First-principles data

Calculations on a Co dopant on a Ga site (Co_Ga) (site 2 of 2) in defect chalcopyrite ZnGa2S4 (on 1 of 10 sublattice sites) with DFT-PBEsol yield a largest spin moment on one atom of 2.285 μB.